Simulation summary

formula	space group	case	theory	result
NiCuK$_2$F$_6$	No. 139	-	DFT-PBEsol	a-axis length 5.611 Å; c-axis length 8.073 Å
PtAu2Cu3	C2/m	neutral Cu-on-Pt antisite, 36-atom cell, from the pure elements	MACE-MPA-0 (machine-learned potential)	ΔE$_f$ 0.36 eV
Y$_5$Te (110)	No. 123	film thickness 5.4 Å	DFT-HSE06	density of states within about 0.2 eV of the Fermi energy 1.018 states/eV per atom
zinc metagermanate	No. 62	P on the O site (P$_{O}$) (4-fold site), 1 out of 24	DFT-HSE06	a-axis length 5.130 Å; b lattice parameter 7.492 Å; c-axis length 5.029 Å; mean dopant–neighbour distance over the 4 closest atoms 2.282 Å; volumetric strain based on volume per atom 4.537 %